First-principles data

r2SCAN+rVV10 run on cubic YGa3 in Pm-3m, no. 221 (remark: doubtful: it includes the strain energy of another functional's geometry) finished: E_form = -0.6 eV atom⁻¹
PBEsol run on γ′-trinickel aluminide finished: E_form = -0.4 eV atom⁻¹ [expt.: formation enthalpy -37.5 kcal/mol (L1_2)]
r2SCAN+D3(BJ) run on tetragonal Ag4BiSb3O4S4 in I4mm, no. 107 finished: E_form = -0.7 eV atom⁻¹
PBEsol run on orthorhombic ordered Bi2SSe0.5Te1.5 in Imm2, no. 44 finished: E_form = -0.1 eV atom⁻¹
SevenNet-l3i5 (machine-learned potential) run on monoclinic Ca2Pd2Au3 in C2/m, no. 12 finished: E_form = -0.7 eV atom⁻¹
MACE-MPA-0 (machine-learned potential) run on hexagonal Ta2Nb5N7 in P-6m2, no. 187 finished: E_form = -1.1 eV atom⁻¹
MACE-MPA-0 (machine-learned potential) run on tetragonal CaPdPtAu4 in I-4m2, no. 119 finished: E_form = -0.4 eV atom⁻¹
MACE-MPA-0 (machine-learned potential) run on tetragonal Fe5AlSi4 in P4/mmm, no. 123 finished: E_form = -0.5 eV atom⁻¹
r2SCAN run on tetragonal CdSnBi2 in I-42d, no. 122 finished: E_form = 0.0 eV atom⁻¹
PBEsol run on monoclinic ordered Ba0.5Ca1.5LaNbO6 in Pm, no. 6 finished: E_form = -3.1 eV atom⁻¹
MACE-MPA-0 (machine-learned potential) run on hexagonal Zr6ZnSb2 in P-62m, no. 189 finished: E_form = -0.5 eV atom⁻¹
SevenNet-0 (machine-learned potential) run on orthorhombic NaAgTe2O7 in Imma, no. 74 finished: E_form = -1.0 eV atom⁻¹
BEEF-vdW run on Ti6TaIn5 in Cmmm (remark: doubtful: it includes the strain energy of another functional's geometry) finished: E_form = -0.1 eV atom⁻¹
r2SCAN run on tetragonal MoRh2Zn in P4/mmm, no. 123 finished: E_form = -0.3 eV atom⁻¹
PBEsol run on CaY2O4 in Fd-3m finished: E_form = -3.4 eV atom⁻¹
HSE06 run on monoclinic Y2SnTe4 in C2/m, no. 12 (remark: doubtful: it includes the strain energy of another functional's geometry) finished: E_form = -1.3 eV atom⁻¹